Formula, Space group, System, Method, Remark, Result
Al cluster with 6 atoms on a free-standing MoS2 single layer containing V_S at one in 16 top S sites, -, "lowest form found, unreacted with the surface", HSE06+D3(BJ)//r2SCAN+rVV10, the same calculation in r2SCAN+rVV10 missed its lab check; each separated part has a vacancy of its own, island binding energy per atom with respect to well-separated adatoms (> 0 if bound) -0.43 eV; ΔE of fission into supported clusters of size 4 and 2 -1.80 eV
*AlHF → *AlF + *H on the Al/Ni-terminated NiAl(110) facet, -, -, rev-vdW-DF2, this method puts whole depositions too far uphill, reaction energy at infinite separation of the adsorbed species -0.18 eV
cyclo[CH(SiH2)CHCHCHCH]* -> cyclo[CH(SiH)CHCHCHCH]* + H* on Si-terminated NiSi2(111), -, -, optB88-vdW//rev-vdW-DF2, not checked against measurements, reaction energy at infinite separation of the adsorbed species 0.12 eV
the gas-phase ion-pair formation e⁻ + MeOH → CH2OH⁺ + H⁻ + e⁻, -, parent molecule: methanol, ωB97M-V//ωB97X-D3(BJ), not checked against measurements, thermodynamic energy threshold E_thr at 0 K 10.76 eV
gaseous AlCl3(NCMe), -, name: (acetonitrile)trichloroaluminium, ωB97M-V//ωB97X-D3(BJ), not checked against measurements, first vertical ionization energy 10.57 eV; adiabatic ionization potential 9.88 eV; vertical electron affinity (VEA) 0.02 eV; adiabatic electron affinity (AEA) 1.23 eV; vertical detachment energy of the anion 2.92 eV
gas-phase dissociative electron attachment e⁻ + TiEtCl2 → TiEtCl⁻ (rearranged) + Cl, -, -, PBE0-D3(BJ)//ωB97X-D3(BJ), not checked against measurements; a ground state's spin is unsure, thermodynamic energy threshold E_thr at 0 K 4.07 eV
the (210) twin boundary in C54 TiSi2, -, with a the shortest axis and c the longest, r2SCAN, not checked against measurements, GB energy 1.674 J/m²; GB excess volume per unit area 0.33 Å
layered hexagonal (held flat) AlN with Zn on 25% of the cation sites and V on 12.5% of the cation sites, -, "stress-free, one quasi-random Al30Zn12V6N48 cell", r2SCAN+rVV10, -, effective coordination number around N 4.2; mean interatomic distance from N to its bonded neighbors 1.945 Å
substitution of H2O in [Ni(H2O)6]²⁺ by I⁻ to give [NiI(H2O)5]⁺ in water, -, -, PBE0-D3(BJ)/SMD//B3LYP-D4 with 12 explicit outer waters, the same calculation in ωB97M-V/SMD missed its lab check; the method's mean absolute error on like measurements is 2.2 log units, log10 of the complex formation constant at 25 °C -0.9
single gas-phase pair of neutral Mg and Ru atoms, -, "lowest electronic state found, positive if the Ru end is positive", scalar-relativistic r2SCAN, -, dipole moment function μ(R) at R = 0.2 Å -1.05 D; dipole moment function μ(R) at R = 0.25 Å -1.53 D; dipole moment function μ(R) at R = 0.3 Å -1.76 D; dipole moment function μ(R) at R = 0.35 Å -4.48 D; dipole moment function μ(R) at R = 0.4 Å -4.72 D; dipole moment function μ(R) at R = 0.45 Å 1.55 D
"(001) face of silicon (2×1 structure, rest of the surface covered with H)", -, "band of the umbrella of SiH3 bonded to Ge (one mode per cell) at the reacting site after the step SiH3CH3(g) → SiH3* + CH3* (at neighbouring atoms of two dimers in one row (bare Ge and bare Ge)), 2.4 nm² cell", r2SCAN+rVV10, the product may have lower forms, vibrational frequency in the harmonic approximation 858 cm⁻¹; harmonic wavenumber ν̃ of the deuterated analogue (D instead of H) 635 cm⁻¹
Al(C2H5)2(acac) adsorbed on Al-terminated θ-CuAl2(001), -, acac: acetylacetonate, rev-vdW-DF2, -, ZPE change on adsorption -0.02 eV; total net Bader charge summed over the adsorbate atoms -1.71 e; adsorption-induced work function change at a coverage of one adsorbate per 1.83 nm² -0.17 eV; highest-frequency harmonic mode of the adsorbate 3057 cm⁻¹
rutile-phase TiO2 containing 2 Al in place of Ti and 1 vacant O site per 8 formula units, -, "lowest arrangement found, (101) film clamped to the lattice of MoO2, space group P1, the ideal rutile cell's axes", PBEsol on r2SCAN+rVV10 geometries, this method missed its lab check, ε∞ along a 4.99; ε∞ along b 5.21; ε∞ (E ∥ c) 6.31
the reaction MoO2* → MoO* + O* on Mo/Si-terminated tetragonal MoSi2(110), -, -, harmonic transition-state theory on RPBE//rev-vdW-DF2, -, "log₁₀ of the forward rate constant kf (s⁻¹) at 200 °C -2.7; log₁₀ of the forward rate constant kf (s⁻¹) at 300 °C 0.0; log₁₀ of the forward rate constant kf (s⁻¹) at 400 °C 1.9; log₁₀(k_−1/s⁻¹), reverse step, per site with θ = 1 for each reacting adsorbate, T = 300 °C 8.6"
aluminum phosphide (AlP), F-43m, extrinsic SF on (111), HSE06 on r2SCAN geometries, -, "fault-induced potential step ΔV (electron potential energy), crossing towards the cation face 0.072 eV"
1T-hafnium disulfide, P-3m1, O_i defect, DD-RSH-CAM, -, dNN(O–S) at q = 0 1.71 Å; dNN(O–Hf) at q = -2 1.94 Å
the aqueous cleavage of the Ga-P bond of GaCl2(H2O)-PH2 (a cluster model of GaP) by HBr, -, "3 further explicit waters, etchant at 1 mol/L, its parts already together, a path on which the metal first binds the new group", ωB97M-V/SMD//B3LYP-D4, "this method missed its lab check; the metal has fewer neighbors than in many solids, so may react far more easily than its film; the metal may hold too few waters; ωB97M-V's barriers on metals are below measured ones", "activation free energy at 25 °C (largest rise from the reactants or any earlier minimum) 43.0 kJ/mol; log10 k (Eyring, per bond, k in s⁻¹, 25 °C, 1 M preassociated etchant) 5.3"
gaseous Cu(O2CH)2, -, name: bis(formato)copper, r2SCAN-D4//ωB97X-D3(BJ), not checked against measurements, first vertical ionization energy 9.69 eV; adiabatic ionization potential 9.25 eV
HZO (HfZrO4), Pc, "C_O–C_O, polar orthorhombic phase, Hf and Zr in alternate (001) planes, charge 0, at a 4-fold site of O, C1 symmetry", PBEsol at r2SCAN's lattice, -, length of the defect's C-C bond 1.368 Å
bulk In2O3 crystal, Ia-3, etch reaction 1/2 In2O3(s) + 3 HCOOH(g) → In(HCOO)3(g) + 1.5 H2O(g), RPBE//r2SCAN+rVV10, only r2SCAN+rVV10 has a lab check's verdict, ΔE_rxn per atom removed (overall reaction) -0.40 eV
reaction Co(acac)3* → Co(CH3C(O)CHC(CH2)O)(acac)2* + H* on Si-terminated CoSi2(111), -, acac: acetylacetonate, harmonic transition-state theory on optB88-vdW//rev-vdW-DF2, the same calculation in rev-vdW-DF2 missed its lab check on barriers, "log₁₀ of the forward rate constant kf (s⁻¹) at 200 °C 3.3; log₁₀ of the forward rate constant kf (s⁻¹) at 300 °C 5.0; log₁₀ of the forward rate constant kf (s⁻¹) at 400 °C 6.2; log₁₀(k_−1/s⁻¹), reverse step, per site with θ = 1 for each reacting adsorbate, T = 300 °C -4.0; log10 of the reaction probability per incident gas molecule at 300 °C -6.8"
wurtzite Al0.75Sc0.25N with La on 8.33% of the cation sites, -, "(0001) film at 0% biaxial strain, one quasi-random Al32Sc12La4N48 cell, lowest unconstrained path found for polarization reversal in 48 formula units", HSE06 on r2SCAN+rVV10 geometries, not checked against measurements, switching barrier Eb 58.4 meV per formula unit
Ru2 cluster adsorbed on the bare theta-TaN(0001) surface with Ta termination, -, "lowest form found, unreacted with the surface", r2SCAN+rVV10, this method missed its lab check; the program warned about an electronic state; the slab's magnetism may be an artefact, "island binding energy per atom with respect to well-separated adatoms (> 0 if bound) -0.18 eV; ΔE for detaching one adatom to infinite separation on the surface -0.36 eV; ΔE per atom relative to bulk metal -0.13 eV; cohesive energy per atom of the adsorbed cluster, including its bonding to the surface, vs. free atoms (positive = bound) 6.80 eV"
reaction Hhfac* → hfac* + H* on Ru(0001), -, "Hhfac: hexafluoroacetylacetone (enol), hfac: hexafluoroacetylacetonate", RPBE//rev-vdW-DF2, -, activation barrier relative to the adsorbed reactant 0.79 eV; transition-state energy relative to the gas-phase reactant 0.67 eV